| compound | symmetry | case | method | remark | result |
|---|---|---|---|---|---|
| N on O's site in amorphous In-Ga-Zn oxide (In:Ga:Zn = 4:2:3) | - | charge -1, as a nitride ion, with N bonded to Ga at 1.88 Å, Zn at 1.90 Å, In at 2.15 Å, In at 2.33 Å | DFT-r2SCAN | a learned potential made the glass | highest harmonic wavenumber of the defect's atoms, with the host held 643 cm-1; Bader charge of that N -1.57 e |
| electron-impact ion-pair formation from gas-phase WO3 giving WO2⁺ and O⁻ | - | - | B2GP-PLYP-D3(BJ)//ωB97X-D3(BJ) | not checked against measurements | thermochemical threshold energy at 0 K 13.55 eV |
| gas-phase dissociation Ru(EtCp)Et(CO)⁻ (rearranged) → Ru(EtCp)Et⁻ + CO | - | - | ωB97M-V//ωB97X-D3(BJ) | not checked against measurements; far from the other functionals | dissociation energy at 0 K 2.29 eV |
| an isolated pair of neutral Li and Os atoms | - | lowest electronic state found, spin-unrestricted | scalar-relativistic r²SCAN | - | expectation value of S² (0.4 Å apart) 0.75; expectation value of S² (0.45 Å apart) 0.75; expectation value of S² (0.5 Å apart) 0.75; expectation value of S² (0.6 Å apart) 0.75; expectation value of S² (0.7 Å apart) 0.75; expectation value of S² (0.8 Å apart) 0.76 |
| an extra Al atom in amorphous LaAlO3 | - | Fermi level at mid-gap | DFT-r2SCAN | not checked against measurements; a learned potential made the glass | most stable charge state 3 e |
| CH3 on Si-terminated NbSi2(10-12) | - | - | rev-vdW-DF2 | this method missed its lab check on binding energies | harmonic free energy of adsorption at 10 Pa (200 °C) -1.28 eV; harmonic free energy of adsorption at 10 Pa (300 °C) -1.03 eV; harmonic free energy of adsorption at 10 Pa (400 °C) -0.79 eV |
| YAgSn | P63mc | r2SCAN structure | DFT-HSE06 | - | product ρλ of resistivity and mean free path (constant mean free path, along a) 71.4 ×10⁻¹⁶ Ω m²; product ρλ of resistivity and mean free path (constant mean free path, along c) 160 ×10⁻¹⁶ Ω m²; product ρλ of resistivity and mean free path (constant mean free path, from the conductivity's mean over directions) 87.6 ×10⁻¹⁶ Ω m² |
| AlN | - | Sr_Al defect | DFT-HSE06 | a lower state may be missing; not checked against measurements | zero phonon line (electron capture at charge 0) 4.30 eV; relaxation energy (electron capture at charge 0) 0.82 eV; mean phonon energy (electron capture at charge 0) 74 meV; lower bound on the Huang Rhys factor (electron capture at charge 0) 11.0; classical barrier to nonradiative capture (electron capture at charge 0) 3.69 eV; emission peak if radiative (electron capture at charge 0) 3.48 eV |